Calculated properties

Q: What does SCAN+rVV10 give for the (11-20) surface of SrCa8Pd6 in R-3 (8.6 Å film)?
A: The work function φ is 3.00 eV.

Task: estimate the GGA-PBEsol result for HfTi2Sb(001) in No. 63 (thickness t = 7.8 Å).
Answer: work function φ 4.03 eV

Task: estimate the r²SCAN result for CdHgS2(10-10) in No. 166 (thickness t = 4.7 Å) (remark: doubtful).
Answer: work function φ 5.35 eV

Q: What does vdW-DF-cx give for Fe8Si(110) in No. 139 (thickness t = 10.3 Å)?
A: The work function φ is 4.63 eV.

Task: estimate the PBEsol+SOC result for a (110) film of Sr2Ir (about 8 Å thick).
Answer: work function φ 2.85 eV

Q: What does r2SCAN+SOC give for YRhAu2(100) in No. 139 (thickness t = 4.0 Å)?
A: The work function φ is 3.70 eV.

Q: What does N12 give for CoAuSn4(11-20) in No. 166 (thickness t = 13.4 Å)?
A: The work function φ is 4.00 eV.

Task: estimate the LDA result for a thin film exposing the (10-10) face of Ti6Bi2P (film thickness ~12 Å, plane indexed on the ordered lattice, Ta replacing the outermost Ti atoms).
Answer: work function φ 4.03 eV

Q: What does r²SCAN give for a (010) film of TaW3 (about 9 Å thick ({110} on the underlying cubic axes), with Nb for the outermost Ta)?
A: The work function φ is 4.65 eV.

Q: What does HSEsol give for a thin film exposing the (11-20) face of PdAuCuSn2 (film thickness ~9 Å, plane indexed on the ordered lattice, Sb replacing the outermost Sn atoms) (remark: doubtful)?
A: The work function φ is 4.69 eV.

Q: What does HSEsol give for a thin film exposing the (010) face of CoPt3Ni3 (film thickness ~7 Å, plane indexed on the ordered lattice, Au replacing the outermost Pt atoms)?
A: The work function φ is 4.82 eV.

Task: estimate the HSEsol result for Ti3Ru3Ni2Al2(010) in No. 38 (thickness t = 8.3 Å).
Answer: work function φ 4.66 eV

Q: What does r²SCAN give for Ta2Co6B(111) in No. 225 (thickness t = 16.9 Å) (remark: doubtful)?
A: The work function φ is 5.27 eV.

Q: What does LDA give for fluorite-type PtSn2(311) (thickness t = 7.8 Å)?
A: The work function φ is 4.59 eV.

Task: estimate the r²SCAN result for Ta3Mo8(110) in No. 12 (thickness t = 8.3 Å).
Answer: work function φ 4.01 eV

Task: estimate the r2SCAN+SOC result for the (010) surface of Ir5RhAl6 in Cmmm (6.3 Å film).
Answer: work function φ 5.03 eV

Q: What does HISS give for AlSnS2(11-20) in No. 166 (thickness t = 3.5 Å)?
A: The work function φ is 5.05 eV.

Q: What does optPBE-vdW give for the (110) surface of Ta2Co2AlSb in I-42d (8.2 Å film)?
A: The work function φ is 4.46 eV.

Task: estimate the HISS result for SrNi2Ge(10-10) in No. 166 (thickness t = 9.4 Å).
Answer: work function φ 3.35 eV

Q: What does GGA-PBEsol give for Nb5Ru3(110) in No. 123 (thickness t = 11.2 Å)?
A: The work function φ is 4.36 eV.

Q: What does GGA-PBEsol give for RhAuCuZn(110) in No. 216 (thickness t = 10.6 Å)?
A: The work function φ is 4.95 eV.

Q: What does GGA-PBEsol give for Ru2Co(11-20) in No. 187 (thickness t = 4.0 Å)?
A: The work function φ is 4.48 eV.

Task: estimate the r2SCAN+SOC result for Fe2CoNi3(10-10) in No. 164 (thickness t = 4.3 Å).
Answer: work function φ 4.58 eV

Q: What does r2SCAN+D3(BJ) give for a two-dimensional structure of Ti2PSe2 in No. 166 (2-layer)?
A: The work function φ is 5.44 eV.

Task: estimate the r²SCAN result for V8Mo(100) in No. 139 (thickness t = 17.9 Å).
Answer: work function φ 3.74 eV

Q: What does rVV10 give for TiRhCoSn(110) in No. 216 (thickness t = 4.4 Å) (remark: not the ground state)?
A: The work function φ is 4.30 eV.

Task: estimate the LDA result for a sheet of HfZrTaS6 in Cm (1 layer).
Answer: work function φ 5.51 eV

Task: estimate the r2SCAN+D3(BJ) result for Zr4GeC2S(11-20) in No. 187 (thickness t = 8.4 Å).
Answer: work function φ 3.20 eV

Q: What does GGA-PBEsol give for the (11-20) surface of VMo2CrN4 in P3m1 (4.2 Å film)?
A: The work function φ is 4.11 eV.

Q: What does r²SCAN give for W2Mo(001) in No. 63 (thickness t = 6.7 Å)?
A: The work function φ is 4.86 eV.

Q: What does GGA-PBEsol give for RuIrCuAl(110) in No. 99 (thickness t = 4.0 Å)?
A: The work function φ is 4.97 eV.

Q: What does r²SCAN give for V2PdAgS4(11-20) in No. 164 (thickness t = 4.7 Å)?
A: The work function φ is 4.89 eV.